{"formula": "TaW3S7Te", "sg": "P3m1", "xc": "r²SCAN+SOC", "density of states within about 0.4 eV of the Fermi energy [states/eV per atom]": 0.198}
{"formula": "Co3Ga4(0001)", "sg": "R-3m", "case": "19.2 Å film", "xc": "r²SCAN+rVV10", "density of states within about 0.2 eV of the Fermi energy [states/eV per atom]": 0.664}
{"formula": "CaIn2Ir4Sn4", "sg": "I-42m", "xc": "SevenNet-l3i5 (machine-learned potential)", "G_Hill [GPa]": 29.89, "Young's modulus (Voigt–Reuss–Hill average) [GPa]": 81.64, "elastic modulus C11 [GPa]": 146.0, "elastic modulus C12 [GPa]": 58.49, "elastic modulus C13 [GPa]": 85.32, "elastic modulus C33 [GPa]": 177.1}
{"formula": "MgSc2VO6", "sg": "P1", "case": "neutral v(O) (site 1 of 6), 30-atom cell", "xc": "hybrid DFT (HSE06)", "average nearest-neighbor outward relaxation at the defect site [Å]": 0.198, "greatest distance moved by any host atom [Å]": 0.308}